Computed values

Ba5Y8Mn4O21 (I4/m); r²SCAN+U and HSE06; maximum polar LO phonon wavenumber 606 cm-1
Sr3LaMnCrO8 (Amm2); r²SCAN+U and HSE06; maximum polar LO phonon wavenumber 790 cm-1
cubic TiRuTe (#216); r²SCAN; maximum polar LO phonon wavenumber 302 cm-1
orthorhombic ZrW<sub>2</sub>O<sub>8</sub> (zirconium tungstate) (#31); r²SCAN; maximum polar LO phonon wavenumber 1037 cm-1
orthorhombic Cr<sub>2</sub>SnTeO<sub>8</sub> (#65); r²SCAN+U and HSE06; maximum polar LO phonon wavenumber 800 cm-1
ZnBeO2 (I-42d); r²SCAN; maximum polar LO phonon wavenumber 903 cm-1
cubic HfAuAl (#216); r²SCAN; maximum polar LO phonon wavenumber 262 cm-1
tetragonal MnFeS<sub>2</sub> (#115); r²SCAN+U+rVV10 and HSE06; maximum polar LO phonon wavenumber 352 cm-1
Sr2Pd3O8 (C2/m); r²SCAN; maximum polar LO phonon wavenumber 655 cm-1
orthorhombic ZnVO<sub>3</sub> (#63); PBEsol+U; maximum polar LO phonon wavenumber 1049 cm-1
monoclinic SrLaMnN<sub>4</sub> (#11); r²SCAN; maximum polar LO phonon wavenumber 918 cm-1
Ca3Sc2Ge3O12 (Ia-3d); r²SCAN; maximum polar LO phonon wavenumber 806 cm-1